First-principles data

formula & space group & case & method & remark & result \\
\hline
Zn$_{3}$CdS$_{2}$Te$_{2}$ & R3m & - & Stillinger-Weber (force field) & - & volume per atom 25.0 Å3/atom \\
PbBr3 & C2/m & +1.12% shear strain between [100] and [010] & r²SCAN+rVV10 & without LO-TO splitting & highest Γ-point phonon frequency 231 1/cm \\
Ga2Al2P3Sb & P3m1 & - & PET-OMAD-S (machine-learned potential) & - & min. optical phonon freq. at Γ (imag. as negative) 42.85 1/cm \\
MoNaLiSe$_{4}$ & I$\bar{4}$ & - & PET-MAD-S 1.6 (machine-learned potential) & - & min. optical phonon freq. at Γ (imag. as negative) 13.67 1/cm \\
ZrSn$_{2}$Se$_{6}$ & R$\bar{3}$ & - & vdW-DF2 & without LO-TO splitting & highest Γ-point phonon frequency 199 1/cm \\
AgAlS2 & P3m1 & +1.12% shear strain between [0001] and [11-20] & MACE-MPA-0 (machine-learned potential) & - & ΔE vs. the undeformed cell 0.144 meV per atom; shear stress 0.224 GPa \\
InMgBr$_{2}$Cl & P4/mmm & - & DFT (PBEsol) & - & volume per atom 26.9 Å3/atom \\
Cd$_{2}$GeSiN$_{4}$ & I$\bar{4}$ & - & r2SCAN meta-GGA & without LO-TO splitting & highest Γ-point phonon frequency 857 1/cm \\